Within vdW-DF-C09, Ca substituting for Mg in SrMg2AuGa in I4mm (1 in 10) is found to have a density of electronic states g(E) within roughly 0.4 eV on either side of the Fermi level of 0.588 states/eV per atom.

Within r²SCAN, Co2Fe in R3m is found to have a density of electronic states g(E) within roughly 0.4 eV on either side of the Fermi level of 0.780 states/eV per atom, a near-EF spin polarization of -67.48 % and a highest spin moment of any atom of 3.134 μB.

Within r²SCAN, a neutral vacancy on the Y sublattice (V_Y) (13-fold site) in NiY8 in P-62m (27-atom cell) is found to have a density of electronic states g(E) within roughly 0.4 eV on either side of the Fermi level of 1.290 states/eV per atom.

Within r²SCAN, CoFe7 in R-3m is found to have a density of electronic states g(E) within roughly 0.4 eV on either side of the Fermi level of 0.616 states/eV per atom, a near-EF spin polarization of -54.58 % and a highest spin moment of any atom of 2.870 μB.

Within optB88-vdW, an Al-for-In substitution (Al_In) in In2ZnBa4 in I4/mmm (1 in 8) is found to have a density of electronic states g(E) within roughly 0.4 eV on either side of the Fermi level of 0.923 states/eV per atom.

Zr substituting for V in CV2 in P-3m1 (1 in 18) was studied in r2SCAN+rVV10, where its density of electronic states g(E) within roughly 0.4 eV on either side of the Fermi level equals 0.567 states/eV per atom.

Within r2SCAN+SOC, a Nb-for-W substitution (Nb_W) in RuW3 in Pm-3n (1 in 24) is found to have a density of electronic states g(E) within roughly 0.4 eV on either side of the Fermi level of 0.888 states/eV per atom.

Within HSEsol, W substituting for Ta (site 1 of 2) in TaIr in Pmma (1 in 12) is found to have a density of electronic states g(E) within roughly 0.4 eV on either side of the Fermi level of 0.553 states/eV per atom.

Within HISS, InSb in Cmcm is found to have a density of electronic states g(E) within roughly 0.4 eV on either side of the Fermi level of 0.305 states/eV per atom.

Within LDA, IrPt2Al4 in C2/m is found to have a density of electronic states g(E) within roughly 0.4 eV on either side of the Fermi level of 0.153 states/eV per atom.

Co3VZr2 in R-3m was studied in GGA-PBEsol, where its density of electronic states g(E) within roughly 0.4 eV on either side of the Fermi level equals 1.026 states/eV per atom, its G_VRH equals 84.56 GPa, its E_VRH equals 221.4 GPa, its elastic constant C11 equals 342.1 GPa, its elastic constant C12 equals 101.8 GPa and its elastic constant C13 equals 130.2 GPa.

Within optB88-vdW, In8N3As5 in I-4m2 is found to have a density of electronic states g(E) within roughly 0.4 eV on either side of the Fermi level of 0.239 states/eV per atom.

MoW5Ta6 in Immm was studied in GGA-PBEsol, where its density of electronic states g(E) within roughly 0.4 eV on either side of the Fermi level equals 0.747 states/eV per atom, its G_VRH equals 83.82 GPa, its E_VRH equals 227.2 GPa, its Hill-averaged Poisson ratio equals 0.355, its polycrystalline P-wave velocity equals 4.598 km/s and its polycrystalline shear wave velocity equals 2.180 km/s.

Within GGA-PBEsol, a Pd-for-Ni substitution (Pd_Ni) in Al4NiRu3 in Pmmm (1 in 4) is found to have a density of electronic states g(E) within roughly 0.4 eV on either side of the Fermi level of 0.545 states/eV per atom.

RuPd3La2Ge4 in P-4m2 was studied in HSE, where its density of electronic states g(E) within roughly 0.4 eV on either side of the Fermi level equals 0.357 states/eV per atom.

Within r²SCAN, a neutral Pd-on-Zr antisite (13-fold site) in Zr4PdAg in P4/mmm (24-atom cell) is found to have a density of electronic states g(E) within roughly 0.4 eV on either side of the Fermi level of 0.752 states/eV per atom.

W2NbS3Te3 in Cm was studied in optB88-vdW, where its density of electronic states g(E) within roughly 0.4 eV on either side of the Fermi level equals 0.349 states/eV per atom.

Within TASK, Pd12Hf3Ca in P4/mmm is found to have a density of electronic states g(E) within roughly 0.4 eV on either side of the Fermi level of 0.205 states/eV per atom.

Within HSE, Ir2RhNiAl4 in P4mm is found to have a density of electronic states g(E) within roughly 0.4 eV on either side of the Fermi level of 0.234 states/eV per atom.

LaFe2AsN in Cmcm was studied in r²SCAN (remark: doubtful: a missing or small moment may come from starting with too little spin, or none), where its density of electronic states g(E) within roughly 0.4 eV on either side of the Fermi level equals 0.692 states/eV per atom.

A neutral Ir-on-Rh antisite in BaIrRhP2 in I-4m2 (25-atom cell) was studied in GGA-PBEsol, where its density of electronic states g(E) within roughly 0.4 eV on either side of the Fermi level equals 0.501 states/eV per atom.

Within SCAN+rVV10, a La-for-Y substitution (La_Y) in Pd5YTe in P4/mmm (1 in 4) is found to have a density of electronic states g(E) within roughly 0.4 eV on either side of the Fermi level of 0.348 states/eV per atom.

Within GGA-PBEsol, a neutral vacancy on the Ca sublattice (V_Ca) in AlAuCaSr in Amm2 (24-atom cell) is found to have a density of electronic states g(E) within roughly 0.4 eV on either side of the Fermi level of 0.755 states/eV per atom.

Within r²SCAN, a Pt-for-Au substitution (Pt_Au) (site 1 of 3) in Al3Au4La2Si in P-4m2 (1 in 16) is found to have a density of electronic states g(E) within roughly 0.4 eV on either side of the Fermi level of 0.470 states/eV per atom.

Within HSE, Ni5Pt2Fe2Mn in C2/m is found to have a density of electronic states g(E) within roughly 0.4 eV on either side of the Fermi level of 0.271 states/eV per atom, a near-EF spin polarization of -30.50 % and a highest spin moment of any atom of 3.871 μB.

MoCu3Te4 in P-43m was studied in HSE, where its density of electronic states g(E) within roughly 0.4 eV on either side of the Fermi level equals 0.567 states/eV per atom.

Within r²SCAN, Ti5Si in Cmmm is found to have a density of electronic states g(E) within roughly 0.4 eV on either side of the Fermi level of 1.149 states/eV per atom.

Within r2SCAN+SOC, a neutral vacancy on the Au sublattice (V_Au) (6-fold site) in Sn3Au3Sr in Pmmn (28-atom cell) is found to have a density of electronic states g(E) within roughly 0.4 eV on either side of the Fermi level of 0.328 states/eV per atom.

Within optB88-vdW, a Sb-for-Co substitution (Sb_Co) in Co3N in P6322 (1 in 18) is found to have a density of electronic states g(E) within roughly 0.4 eV on either side of the Fermi level of 1.263 states/eV per atom, a near-EF spin polarization of -38.35 %, a net magnetic moment of the simulation cell (spin only) of 11.24 μB and a highest spin moment of any atom of 1.026 μB.

A Hf-for-Ta substitution (Hf_Ta) in Al5Ir4Ta in P4/mmm (1 in 4) was studied in optB88-vdW, where its density of electronic states g(E) within roughly 0.4 eV on either side of the Fermi level equals 0.262 states/eV per atom.

Within HISS, Ga2Al3N4P in R3m is found to have a density of electronic states g(E) within roughly 0.4 eV on either side of the Fermi level of 0.033 states/eV per atom.

Within GGA-PBEsol, a Mn-for-vanadium substitution (Mn_V) (site 2 of 3) in CrV5 in Cmmm (10% Mn) is found to have a density of electronic states g(E) within roughly 0.4 eV on either side of the Fermi level of 1.184 states/eV per atom.